DFT results

crystal & symmetry & case & method & result \\
\hline
La5Au (110) & P4/mmm, tetragonal & 7.9-Å-thick slab & r2SCAN & DOS within ~0.2 eV of EF 1.275 states/eV per atom \\
ScZr4Cu & P4/mmm & (110) surface, 8.9 Å film & r2SCAN & mean distance to the closest neighbouring atom 2.880 Å; film thickness (nucleus to nucleus) 7.012 Å; closest atom–atom distance 2.710 Å \\